First-principles data

Within GGA-PBE, intermetallic Pd3Li (space group Pm-3m) is found to have an average DOS within approximately ±0.4 eV of the Fermi level of 0.850 states/eV per atom.
Within PBE+D3(BJ), As substituting for Se (site 4 of 7) in Ta2Mo2SSe7 (space group P3m1) (4.76% As) (remark: doubtful) is found to have an average DOS within approximately ±0.4 eV of the Fermi level of 0.459 states/eV per atom.
intermetallic FePtNi6 (space group P4/mmm) was studied in LDA, where its average DOS within approximately ±0.4 eV of the Fermi level equals 1.322 states/eV per atom, its spin polarisation in the vicinity of the Fermi level equals -37.48 % and its largest atomic spin magnetic moment equals 2.696 μ_B.
A neutral Au interstitial in L12 PtAu3 (space group Pm-3m) (32-atom cell) was studied in r²SCAN (remark: doubtful), where its average DOS within approximately ±0.4 eV of the Fermi level equals 0.368 states/eV per atom.
Within vdW-DF-cx, In substituting for Pd in Pd (space group Fm-3m) (1 in 27) is found to have an average DOS within approximately ±0.4 eV of the Fermi level of 1.572 states/eV per atom.
the lithium magnesium manganese oxide LiMg6MnO8 (space group P4/mmm) was studied in revPBE, where its average DOS within approximately ±0.4 eV of the Fermi level equals 0.042 states/eV per atom, its spin polarisation in the vicinity of the Fermi level equals 57.95 % and its largest atomic spin magnetic moment equals 3.656 μ_B.
Within r²SCAN, a neutral Ga vacancy defect in indium gallium telluride InGaTe2 (space group R-3m) (28-atom supercell) is found to have an average DOS within approximately ±0.4 eV of the Fermi level of 0.333 states/eV per atom.
Within GGA-PBE, Ga substituting for Sn (next to 2 Si and 2 Sn) in SiSn (space group I-4m2) (x_Ga = 6.67%) is found to have an average DOS within approximately ±0.4 eV of the Fermi level of 0.151 states/eV per atom.
Within GGA-PBE, a neutral Ni vacancy defect in cobalt nickel silicide CoNiSi4 (space group R-3m) (24-atom supercell) is found to have an average DOS within approximately ±0.4 eV of the Fermi level of 0.259 states/eV per atom.
Within GGA-PBEsol, an ultrathin sheet of ZrTiSe2Te2 is found to have an average DOS within approximately ±0.4 eV of the Fermi level of 0.336 states/eV per atom.
the scandium niobium silicide ScNbSi (space group Fmmm) was studied in LAK, where its average DOS within approximately ±0.4 eV of the Fermi level equals 0.480 states/eV per atom.
Ge substituting for Si (12-fold site) in titanium silicide TiSi2 (space group C2/c) (substitution level 1/20) was studied in LDA, where its average DOS within approximately ±0.4 eV of the Fermi level equals 0.289 states/eV per atom.